Calculated properties

## MgGa2GeO6 (space group R3), on the lattice of MgGa2SnO6
PBEsol results
remark: without LO-TO splitting
highest phonon wavenumber at q = 0 (without LO–TO splitting): 606 cm^-1

## LaAuZn2Ge (space group Imm2)
PET-OMat-S (machine-learned potential) results
remark: without LO-TO splitting
highest phonon wavenumber at q = 0 (without LO–TO splitting): 219 cm^-1

## hexagonal Pd2Ge, +5.4% shear strain between [0001] and [11-20]
r²SCAN results
remark: without LO-TO splitting
highest phonon wavenumber at q = 0 (without LO–TO splitting): 250 cm^-1

## CaCu2Al (space group P6_3/mmc)
HSE06 results
remark: without LO-TO splitting
highest phonon wavenumber at q = 0 (without LO–TO splitting): 316 cm^-1

## AgAlSiSe4 (space group I-4), +2% uniaxial strain along [001], other dimensions held
r²SCAN results
remark: without LO-TO splitting
highest phonon wavenumber at q = 0 (without LO–TO splitting): 411 cm^-1

## Ti2PtPdGa2 (space group P-6m2), at 12 GPa
r²SCAN results
remark: without LO-TO splitting
highest phonon wavenumber at q = 0 (without LO–TO splitting): 332 cm^-1

## RbCO3 (space group R-3c), on the lattice of CsCO3
r²SCAN results
remark: without LO-TO splitting
highest phonon wavenumber at q = 0 (without LO–TO splitting): 1426 cm^-1

## IrAgCu3 (space group Cm), +3.6% biaxial strain in the (001) plane, other dimensions held
PBEsol results
remark: without LO-TO splitting
highest phonon wavenumber at q = 0 (without LO–TO splitting): 225 cm^-1